PtNiCuAl$_3$ in Amm2 by MACE-MPA-0 (machine-learned potential) => B$_0$ 145 GPa
Ti$_2$CCl$_2$ in P$\bar{3}$m1 by HSE06+D3(BJ) => V/N 14.6 Å³/atom
Hf$_3$SnO$_8$ in P$\bar{4}$3m by r²SCAN => ρ 9.899 g/cm^3, average nearest-neighbor distance 2.055 Å, cell length a 5.081 Å, average Sn-site bond length (4 nearest neighbors) 1.974 Å
TaGe in P2$_1$3 by r2SCAN-L => V/N 16.8 Å³/atom
PdCuAl$_2$ in P4/mmm by PBEsol => lowest zone-center optical phonon frequency (negative if imaginary) 63.24 cm⁻¹, phonon resistivity ρ$_{ph}$ perpendicular to c at T = 300 K 7.383 μΩ·cm, phonon-limited electrical resistivity ρ$_c$ at 300 K 7.474 μΩ·cm, λ 0.327, electron mean free path (EMFP) at 300 K 17.41 nm
CdPbF$_6$ in R$\bar{3}$, +1.5% biaxial strain in the (0001) plane by OFR2 => elastic strain energy 0.188 meV/atom, average in-plane stress (σ$_{xx}$ + σ$_{yy}$)/2 (tensile > 0) 0.309 GPa
Mg$_2$LaNbO$_6$ in I4/m by MACE-MPA-0 (machine-learned potential) => formation energy per atom -2.49 eV atom⁻¹
Sc$_2$SnC in R$\bar{3}$m by PBEsol (remark: doubtful) => Drude ħω_p (ab-plane component) 5.560 eV, Drude ħω_p (c-axis component) 2.009 eV, bulk resistivity × MFP, c direction 45.32 10⁻¹⁶ Ω m²